Calculated properties

When the reaction Si-H* + Hf(NEtMe)4 → Si-Hf(NEtMe)3* + HNEtMe (ligand exchange on a hydrogen-ended surface) on (2×1)-reconstructed Si0.5Ge0.5(100) surface with each dimer atom capped by a single hydrogen atom (A = 1.22 nm² per surface cell) is calculated with r²SCAN+rVV10 (remark: one random arrangement of the alloy), the interatomic distance of the newly created Hf-Si bond in the reaction product is 2.80 Å.

When the reaction HfCp(OMe)3 → Hf(C5H5)(OMe)2* + OMe* (opening one of the surface's Si-Si bonds; HfCp(OMe)3 = (cyclopentadienyl)trimethoxohafnium) on Si(100)-(2×1), with one H on each dimer atom (1.18 nm² cell) is calculated with r²SCAN+rVV10, the interatomic distance across the newly formed Hf–Si bond in the relaxed product is 2.70 Å and the interatomic distance across the newly formed O–Si bond in the relaxed product is 1.68 Å.